First-principles data

O4SnSr2 (Cmce) was studied in MACE-MPA-0 (machine-learned potential), where its volume per atom equals 15 Å³/atom.
Within GGA-PBEsol, CaS2Sc (P4/mmm) is found to have a Debye temperature ΘD from the average sound velocity of 515.0 K.